Formula & Space group & Theory & Logarithmically averaged phonon energy ħω_log [meV] & Defect-free London length λ$_L$ [nm] & ξ$_0$ (clean limit) [nm] & λ⟨ω²⟩ [meV²] \\
\hline
Zr2NiAl3 & R-3m & PBEsol & 18.0 & 76 & 616 & 181 \\